When an O atom (bonded to 2 In and 1 Ga; 3.50 Å from the defect) at interstitial H (charge -1; as a hydroxyl; nearest metals Zn at 2.3 Å, Ga at 2.3 Å, Ga at 2.5 Å, Ga at 2.6 Å and Zn at 2.9 Å) in amorphous InGaZnO4 is calculated with r2SCAN (remark: such values missed their lab check; a learned potential made the glass; it may ionize in a larger cell; metals trap two of the electrons, and in HSE06 such forms are almost never as stable as charge +1), the quadrupole coupling C_Q of ¹⁷O is 4.17 MHz and the field-gradient asymmetry η is 0.64.